Within HSE, TaW2Mo in Immm, no. 71 (under an applied pressure of 16 GPa) is found to have an atomic volume of 15.4 Å³ per atom.

CaB2SiS6 in P1, no. 1 was studied in r²SCAN, where its theoretical direct band gap equals 3.180 eV.

Within r²SCAN, Nb3MoRu2 in Cmmm, no. 65 ((001) biaxial strain, ε∥ = +1.5%, ε⊥ = 0) is found to have an average nearest-neighbor distance ⟨dNN⟩ of 2.763 Å, a minimum distance from Nb to its nearest neighbors of 2.749 Å and a maximum distance from Nb to its first-shell neighbors of 3.194 Å.

Experiment gives BaSi2 (orthorhombic BaSi2 type, Pnma) a band gap of 1.3 eV (300 K, indirect). SrSi2-type barium silicide was studied in PBEsol+D3(BJ)-ATM+SOC, where its theoretical bandgap energy equals 0.00 eV.

CsCaP in P4/nmm (at 2 GPa) was studied in PBE0, where its theoretical direct band gap equals 3.753 eV.

Within GAM, Pt3Au6ZnHg2 in Cmm2, no. 35 ((100) biaxial strain, ε = -1%) is found to have an electronic density of states near the Fermi level (within about 0.4 eV) of 0.325 states/eV per atom and a mean in-plane stress (negative in compression) of -0.915 GPa.

V2Rh3 in Immm, no. 71 (under an applied pressure of 4 GPa) was studied in r²SCAN, where its atomic volume equals 13.3 Å³ per atom.

RhTeS2 in C2/m, no. 12 ((001) biaxial strain, ε∥ = +2.4%, ε⊥ = 0) was studied in GGA-PBEsol, where its electronic density of states near the Fermi level (within about 0.2 eV) equals 0.335 states/eV per atom, its average Fermi velocity equals 5.594 10⁵ m/s, its energy difference ΔE with respect to the unstrained lattice equals 14.74 meV per atom and its mean in-plane stress (negative in compression) equals 4.533 GPa.

Cu3AuSn2 in P-3m1, no. 164 was studied in GGA-PBEsol, where its theoretical bandgap energy equals 0.00 eV.

Within LDA, AgCuAl4 in R-3m, no. 166 (constrained to the RuCuAl4 lattice) is found to have an electronic density of states near the Fermi level (within about 0.2 eV) of 0.272 states/eV per atom.

Within LDA, Ba2CuS3 in Immm, no. 71 is found to have a ΔEf of -1.67 eV atom⁻¹.

Within PET-OMAD-S+D3(BJ) (machine-learned potential), YPdP in F-43m is found to have a ΔEf of -1.09 eV atom⁻¹.

α-tungstic oxide in P4/nmm, no. 129 (+4.5% [001]/[110] shear strain) was studied in AM05, where its energy difference ΔE with respect to the unstrained lattice equals 5.203 meV per atom and its shear stress equals 2.631 GPa.

Within r²SCAN, Sr3PbS4 in P4/mmm, no. 123 is found to have a lowest zone-center optical phonon frequency (negative if imaginary) of 14.74 cm^-1, a relative permittivity εr (electronic contribution, averaged over directions) of 6.011 and a directionally averaged long-wavelength refractive index of 2.452.

Within HSE, Au4SnIn in Cmmm, no. 65 is found to have an atomic volume of 19.7 Å³ per atom.

Within r²SCAN, ScPdNiGa in F-43m, no. 216 (remark: without LO-TO splitting) is found to have a highest optical phonon frequency at Γ of 256 cm^-1.

MgCdTe2 in Pm was studied in HSE (remark: doubtful: it includes the strain energy of another functional's geometry), where its ΔEf equals -0.76 eV atom⁻¹.

Ta4Mo in R-3m, no. 166 (+0.75% uniaxial deformation along [11-20]) was studied in OFR2, where its electronic density of states near the Fermi level (within about 0.2 eV) equals 1.055 states/eV per atom, its energy difference ΔE with respect to the unstrained lattice equals 0.488 meV per atom and its uniaxial stress σ (positive in tension) equals 1.292 GPa.

When unstrained VSi2 (P6222) is measured, the band gap is 0 eV (a metal, no gap). Within HSE, VSi2 in Fddd (-1.5% biaxial strain in the (100) plane) is found to have a theoretical bandgap energy of 0.00 eV.

magnesium metaphosphate in C2/m, no. 12 was studied in RPA@r2SCAN, where its ΔEf equals -2.34 eV atom⁻¹.

K4SiCN4 in C2/m, no. 12 was studied in LDA (remark: doubtful: it includes the strain energy of another functional's geometry), where its ΔEf equals -0.48 eV atom⁻¹.

Within HSE12s, W2CSe2 in R-3m is found to have a theoretical bandgap energy of 0.00 eV.

Within r2SCAN+SOC, NbWSi in Fmmm is found to have an electronic density of states near the Fermi level (within about 0.2 eV) of 0.727 states/eV per atom.

Within r²SCAN, K3NaS2 in P-4m2 is found to have an atomic volume of 31.3 Å³ per atom.

B4 zinc(II) oxide ((10-10) biaxial strain, ε = -2%) was studied in Tersoff (force field), where its lowest zone-center optical phonon frequency (negative if imaginary) equals 156.5 cm^-1.

Within r²SCAN, RuPb2 in I4/mcm, no. 140 (under an applied pressure of 6 GPa) is found to have a ΔV/V of -5.025 %.

Within MACE-MPA-0 (machine-learned potential), ZrCuAg in P4/nmm, no. 129 (remark: doubtful: it relaxed to a cell whose proportions differ from the given one's by over 8%) is found to have a ΔEf of -0.07 eV atom⁻¹.

Within PET-OMat-S (machine-learned potential), NiCuBi2 in P-3m1 is found to have a ΔEf of 0.04 eV atom⁻¹.

zinc fluorozirconate in R-3, no. 148 was studied in GGA-PBEsol, where its total (electronic + ionic) dielectric constant equals 7.2.

vanadium(IV) sulfide in Pa-3, no. 205 (constrained to the MnS2 lattice) was studied in HSE, where its largest single-site spin moment (m_max) equals 2.350 Bohr magnetons.

Within B1WC, lanthanum fluoride sulfide in R-3m, no. 166 (remark: doubtful: it includes the strain energy of another functional's geometry) is found to have a ΔE (vs. P4/nmm phase) of 120.5 meV per atom.

Within LDA, ordered Ga0.25Al0.5In0.25P0.25As0.75 in Pm, no. 6 is found to have an atomic volume of 23.0 Å³ per atom.